Calculated properties

HISS+SOC predicts that the (100) facet of VHfTaC3 in I4mm, #107 (4.7 Å film) (remark: doubtful: it includes the strain energy of another functional's geometry) has a surface energy of 3.60 J/m2. r2SCAN predicts that the (001) facet of La2Au in Pnma, #62 (18.8 Å film) has a surface energy of 0.82 J/m2. r2SCAN predicts that the (100) facet of SrB2C2 in P4/mbm, #127 (8.1 Å film) has a surface energy of 1.90 J/m2. WC gives the (110) facet of TaRuAu in I4mm, #107 (4.7 Å film) (remark: doubtful: it includes the strain energy of another functional's geometry) a surface energy of 1.95 J/m2. MS-PBEl gives the (11-20) facet of Ni3AuInBi in P3m1, #156 (8.8 Å film) (remark: doubtful: it includes the strain energy of another functional's geometry) a surface energy of 0.75 J/m2. PET-OMat-S (machine-learned potential) gives the (110) surface of Ta5Rh4Pt in P4/mmm (4.0 Å film) a surface energy of 2.45 J/m2. r2SCAN+SOC predicts that the (11-20) facet of MgSc2Au4In in R-3m, #166 (4.7 Å film) (remark: doubtful: it includes the strain energy of another functional's geometry) has a surface energy of 1.07 J/m2. HSE06 gives the (11-20) surface of Sr2TeBr2 in P-3m1 (4.7 Å film) a surface energy of 0.32 J/m2. PBEsol predicts that the (11-20) facet of Sr2BiI in R-3m, #166 (7.3 Å film) has a surface energy of 0.58 J/m2. MACE-MPA-0 (machine-learned potential) predicts that the (001) facet of SrIrIn2 in Cmcm, #63 (8.0 Å film) has a surface energy of 0.75 J/m2. PBEsol predicts that the (010) surface of CoNi2 in C2/c (11.0 Å film) has a surface energy of 2.89 J/m2. MACE-MPA-0 (machine-learned potential) gives the (010) facet of AgCuNiSn in P2_1/m, #11 (8.6 Å film) a surface energy of 0.83 J/m2. EAM (force field) gives the (110) facet of PtAg5 in P4/mmm, #123 (6.0 Å film) a surface energy of 1.13 J/m2. EAM (force field) gives the (001) facet of Au6CuAl2 in Fmmm, #69 (18.6 Å film) a surface energy of 0.99 J/m2. BEEF-vdW predicts that the (010) facet of Sc5As4Se in Immm, #71 (10.8 Å film) (remark: doubtful: it includes the strain energy of another functional's geometry) has a surface energy of 0.65 J/m2. r2SCAN+rVV10 gives the (110) facet of MgNbRuAl in F-43m, #216 (4.4 Å film) (remark: doubtful: it includes the strain energy of another functional's geometry) a surface energy of 2.04 J/m2. vdW-DF gives the (110) facet of Sr4CaO5 in I4/m, #87 (22.6 Å film) (remark: doubtful: it includes the strain energy of another functional's geometry) a surface energy of 1.10 J/m2. HSE06 predicts that the (001) surface of ZrTaO4 in P21/c (10.5 Å film) (remark: doubtful: it includes the strain energy of another functional's geometry) has a surface energy of 0.88 J/m2. HSE06 gives the (010) facet of Au3Ag2CuIn2 in Cm, #8 (4.5 Å film) (remark: doubtful: it includes the strain energy of another functional's geometry) a surface energy of 0.72 J/m2. optB86b-vdW predicts that the (110) surface of CrMnAl2 in P4mm (8.2 Å film) (remark: doubtful: it includes the strain energy of another functional's geometry) has a surface energy of 2.04 J/m2. MACE-MPA-0 (machine-learned potential) gives the (100) facet of PdAgO2 in C2/m, #12 (17.2 Å film) a surface energy of 0.89 J/m2. optB88-vdW gives the (11-20) surface of MgIn6Sn2 in P-3m1 (5.2 Å film) (remark: doubtful: it includes the strain energy of another functional's geometry) a surface energy of 0.39 J/m2. r2SCAN gives the (110) facet of BeCdO2 in I-42d, #122 (8.2 Å film) a surface energy of 1.08 J/m2. r2SCAN predicts that the (010) facet of InGa2AsSb2 in Cm, #8 (4.3 Å film) has a surface energy of 0.42 J/m2. HISS+SOC predicts that the (001) facet of TaNb2 in I4/mmm, #139 (14.8 Å film) (remark: doubtful: it includes the strain energy of another functional's geometry) has a surface energy of 2.53 J/m2. PBEsol predicts that the (110) facet of orthorhombic barium vanadium sulfide (5.7 Å film) has a surface energy of 0.35 J/m2. PBEsol predicts that the (010) facet of Mg2Zn3S4Se in Imm2, #44 (7.8 Å film) has a surface energy of 0.52 J/m2. LDA predicts that the (100) facet of Mg5S4Se in I4/mmm, #139 (5.6 Å film) has a surface energy of 1.17 J/m2. PBEsol gives the (001) facet of rutile lead dioxide (6.8 Å film) a surface energy of 1.19 J/m2. HSE06 gives the (11-20) surface of Mg4Pt2GaSi in P-6m2 (10.8 Å film) (remark: doubtful: it includes the strain energy of another functional's geometry) a surface energy of 1.21 J/m2. r2SCAN+SOC predicts that the (100) surface of Rh2In2Sn in P4/mbm (10.6 Å film) (remark: doubtful: it includes the strain energy of another functional's geometry) has a surface energy of 1.23 J/m2. MACE-MPA-0 (machine-learned potential) gives the (100) facet of SrNiAs2 in Cmcm, #63 (8.7 Å film) a surface energy of 0.89 J/m2.